Compound, Case, Functional, Remark, "Average As 3d binding-energy shift in the initial-state approximation, referenced to the mean of the arsenic atoms inside the In₀.₅Ga₀.₅As [eV]", "Minimum arsenic 3d binding energy shift excluding final-state effects, measured from the average line inside the In₀.₅Ga₀.₅As [eV]", max. initial-state As 3d CLS (vs. In₀.₅Ga₀.₅As-interior average) [eV]
pseudomorphic In0.5Ga0.5As on InP(001), model's 16 As atoms bonded to three In and one Ga in the In0.5Ga0.5As in a stack, PBEsol on HSE06 geometries, atoms' shifts narrowly missed their lab check; one small model of the interface; the alloy is an ordered stand-in, -0.05, -0.05, -0.05